r²SCAN gives Sc4ZrN5 in I4/m a bulk modulus of 225 GPa.
r²SCAN gives ScMg3B8 in P6/mmm a bulk modulus of 165 GPa.